At the r²SCAN with HSE06 band edges level, a Mg_{Y} center in Y2Mo3O12 (yttrium molybdate) in Pba2 (Wyckoff position 4c at (0.19, 0.5, 0.47), growth conditions giving the defect its lowest formation energy) shows a formation energy (EF = Eg/2) of 1.44 eV.

At the r²SCAN level, the (101) surface of V2Ru3Zn in P4/mmm (ending in VRu over RuZn) shows a workfunction of 4.0 eV.

At the r²SCAN+U level, the (12-1) Ca2MnVO6 surface in P2_1/m (2 O termination above O) shows a sphere-integrated magnetic moment of the topmost manganese atoms of 3.08 μ_B.

At the HSE06 level, the (010) facet of CsNS2O4F2 (cesium bis(fluorosulfonyl)amide) in P2_1/c (O termination above O and SO2, from the bulk band edges) shows an ionization energy of 8.9 eV.

At the r²SCAN+rVV10 level, ZrTaTe4 in C2/m shows a bandgap calculated with spin–orbit coupling (SOC) of 0.00 eV.

According to r²SCAN, the (10-12) Ca2MgO3 surface in P-3m1 (Ca2MgO3 termination above Ca2MgO3) has a calculated band gap at the surface of 3.67 eV.

According to r²SCAN with HSE06 band edges, Li on Mg's site in Mg2GeO4 in Pnma (site 4a at 0 0 0) (remark: further charges may be stable) has a ZPL energy for electron capture by the 0 charge state of 3.69 eV, an E_rel (e⁻ capture at q = 0) of 1.22 eV, a mean phonon energy of the q → q − 1 electron-capture transition with q = 0 of 64 meV, a lower-bound Huang-Rhys factor for capture of an electron by the defect with charge 0 of 19.0, a classical barrier height Eb for radiationless electron capture at defect charge 0 of 1.25 eV and a photoluminescence peak energy for radiative recombination of a conduction-band electron with the defect in charge state 0 of 2.47 eV.

According to HSE06, the (11-20) surface of K3Na(SO4)2 in P-3m1 (ending in 2 O over K3NaS2O4, from the bulk band edges) has an ionization energy of 7.7 eV.

According to DD-RSH-CAM, a Ni_{Zn} center in AgZn2AlS4 in I-42m has a (1−/0) defect level above the top of the valence band of 3.74 eV and a (1−/0) defect level below the bottom of the conduction band of 0.06 eV.

According to HSE06, the (001) ordered Hg0.75Cd0.25S surface in I-42m (a half-occupied layer of Hg termination above 2 S, from the bulk band edges) has an E_vac − E_CBM of 5.2 eV.

According to r²SCAN, a substitutionally disordered alloy of Al3RhC3 in R-3m (remark: The cell didn't keep the structure that is given, since its atoms moved up to 1.4 Å from their sites, so its values are those of a distorted form; Its Rh was calculated without spin, though such an ion may have a moment. In our three tests the state with spin was the lower, so these values may be a wrong state's) has an energy of mixing of 175.2 meV atom⁻¹, an interaction parameter Ω of 1.635 eV per shared site, a crystal density of 4.45 g/cm³ and a (V − V_Vegard)/V_Vegard of 0.9 %.

At the HSE06 level, a Mo_{i} center in monoclinic hafnium dioxide (remark: further charges may be stable) shows a (5+/6+) defect level above the top of the valence band of 0.31 eV, a (5+/6+) defect level below the bottom of the conduction band of 5.41 eV, a (4+/5+) defect level above the top of the valence band of 1.26 eV, a (4+/5+) defect level below the bottom of the conduction band of 4.46 eV, a (3+/4+) defect level above the top of the valence band of 1.89 eV and a (3+/4+) defect level below the bottom of the conduction band of 3.83 eV.

At the HSE06 level, a random alloy of Ag0.312Cu2.688PS4 in Pmn21 shows a bandgap calculated with spin–orbit coupling (SOC) of 2.28 eV, a calculated Eg^dir of 2.33 eV and a calculated bandgap bowing coefficient b of 0.20 eV.

According to r²SCAN with HSE06 band edges, Sb on Na's site in monoclinic NaSbS2 in C2/c (in the growth that favours it most) (remark: further charges may be stable) has a formation energy (charge +2, Fermi level at VBM) of -0.63 eV, a formation energy (charge +1, Fermi level at VBM) of 0.85 eV and a formation energy (charge 0, Fermi level at VBM) of 2.40 eV.

According to r²SCAN, the (101) YNi2P2 surface in I4/mmm (P termination above Ni) has a mean in-plane tensile surface stress of 1.4 N/m.

According to r²SCAN, the (001) ZrNb5 surface in Cmmm (ZrNb2 termination above 3 Nb and, on the other side, 3 Nb termination above ZrNb2) has an average surface energy of 2.02 J/m^2 and a mean direction-averaged surface stress (tensile positive) of 2.2 N/m.

According to r²SCAN with HSE06 band edges, a F_{i} center in cubic perovskite caesium calcium fluoride has a (0/1+) defect level above the top of the valence band of 0.61 eV, a (0/1+) defect level below the bottom of the conduction band of 8.63 eV, a (1−/0) defect level above the top of the valence band of 2.71 eV and a (1−/0) defect level below the bottom of the conduction band of 6.53 eV.

According to r²SCAN with HSE06 band edges, Nb2O2(SO4)3 in Pna2_1 (remark: only lower bounds) has a depth of the n-type pinning level below EC of 0.37 eV.

According to HSE06, the (Cl_{Te}–v_{Te}) defect complex in sphalerite-type cadmium(II) telluride (remark: the host may rearrange around Cl_Te–v_Te(+1)) has a pair binding energy (Fermi level in the middle of the gap, positive = bound) of -0.39 eV and a pair binding energy (neutral defects, positive = bound) of 0.36 eV.

According to r²SCAN+U, the (010) MnP2O7 surface in P2_1/c (O termination above O) has a surface energy σ of 1.2 J/m^2.

According to r²SCAN+rVV10, the (111) surface of ThAs in Fm-3m (ending in half a plane of As over Th) has a mean in-plane tensile surface stress of 1.0 N/m.

According to r²SCAN, the (101) Ba3TiO5 surface in I4/mcm (a half-occupied layer of O termination above O and Ba) has a surface energy σ of 0.7 J/m^2.

According to r²SCAN, the (100) surface of Hf2Al3 in Fdd2 (ending in HfAl over Al) has a surface energy σ of 1.9 J/m^2.

According to r²SCAN on a learned potential's paths, O vacancy diffusion in monoclinic aluminum orthoniobate (ion charge: -2, path: the easiest that leads in all three directions) has a 3D migration barrier of 1.77 eV.

According to r²SCAN+rVV10 with HSE06 band edges, an Al_{Ga} center in BaGaAlTe4 in P4/nbm (at the allowed chemical potentials that minimize its formation energy) has a formation energy (EF = Eg/2) of 0.00 eV.

At the CCSD(T) embedded in RPA+ level, diffusion of interstitial H in zinc-blende boron monoarsenide (q = +1) (remark: The region's orbitals weren't clearly set apart from the rest in both structures, so the two regions may not be alike; The program warned of embedding_orbital_count_uncertain; this method missed its lab check) shows a ΔEm for three-dimensional migration of 0.72 eV.

According to r²SCAN, Sc5As4Se in Immm has a ΔHf of -1.7 eV atom⁻¹.

According to r²SCAN+rVV10, the (10-11) SrAg2Te2 surface in P-3m1 (Ag termination above Te, from the bulk band edges) has an E_vac − E_CBM of 3.1 eV.

According to r²SCAN with HSE06 band edges, a v_{Cd} center in ordered Cd0.5Zn0.5S in Pna2_1 (remark: further charges may be stable) has a N_unpaired (q = +2) of 0.00, a N_unpaired (q = -1) of 1 and a N_unpaired (q = -2) of 0.00.

At the r²SCAN with HSE06 band edges level, a N_{O} center in Pb3GeO5 in P2_1 (Wyck. 2a, frac. coords. 0.33 0.09 0.31) shows a 300 K emission peak width (FWHM) for capture of a CBM electron by the 0 charge state of 0.53 eV.

According to r²SCAN, a self-trapped electron polaron in marcasite-type osmium ditelluride (remark: no self-trapped carrier was found) has a self-trapping energy of 0.00 eV.

According to r²SCAN, the (010) AuSnIrS3 surface in Cmcm (Au termination above Sn) has a Δz of surface Au (positive away from the slab center) of -0.74 angstrom.